Computed values

[r2SCAN+U] NaCaFeF6 (P312): ρ_calc = 3.28 g/cm^3, E_hull (compound itself excluded from the hull) = 52 meV/atom
[r2SCAN+D4] (S2N2)(SF2)2 (P-1): ρ_calc = 2.28 g/cm^3, E_hull (compound itself excluded from the hull) = 524 meV/atom
[r2SCAN] Zr5Ta3N4 (P4mm): ρ_calc = 10.02 g/cm^3, E_hull (compound itself excluded from the hull) = 38 meV/atom, energy of cohesion = 7.24 eV atom⁻¹, total density of states (TDOS) at EF = 0.60 per eV per atom
[PBEsol] Zr5Sb3P (P6_3/mcm): ρ_calc = 7.74 g/cm^3, total density of states (TDOS) at EF = 0.67 per eV per atom
[r2SCAN+rVV10] AlSCl (Pmn21): ρ_calc = 2.23 g/cm^3, E_hull (compound itself excluded from the hull) = 22 meV/atom, energy of cohesion = 4.21 eV atom⁻¹ [experiment: AlSCl (orthorhombic): density 1.87 g/cm³]
[PBE] LiBaNbO4 (P6_3): ρ_calc = 4.03 g/cm^3, E_hull (compound itself excluded from the hull) = 52 meV/atom, energy of cohesion = 5.98 eV atom⁻¹
[r2SCAN] VMn2B3 (C2/c): ρ_calc = 6.17 g/cm^3, E_hull (compound itself excluded from the hull) = 62 meV/atom, energy of cohesion = 5.51 eV atom⁻¹, total density of states (TDOS) at EF = 0.40 per eV per atom
[PBE] NaSiB3 (R-3m): ρ_calc = 2.32 g/cm^3, E_hull (compound itself excluded from the hull) = -51 meV/atom, energy of cohesion = 4.97 eV atom⁻¹
[r2SCAN+U] NaSrFeRhO6 (R3): ρ_calc = 5.27 g/cm^3, E_hull (compound itself excluded from the hull) = 60 meV/atom
[r2SCAN] Ni2Sb3Te (P2_1): ρ_calc = 8.11 g/cm^3, E_hull (compound itself excluded from the hull) = 41 meV/atom, energy of cohesion = 3.38 eV atom⁻¹, total density of states (TDOS) at EF = 0.43 per eV per atom
[r2SCAN+rVV10] Tl3B2Cl9 (P-1): ρ_calc = 4.23 g/cm^3, E_hull (compound itself excluded from the hull) = 52 meV/atom, energy of cohesion = 3.41 eV atom⁻¹
[rev-vdW-DF2] TlOCl (thallium oxychloride) (Pmmn): ρ_calc = 6.57 g/cm^3, E_hull (compound itself excluded from the hull) = 9 meV/atom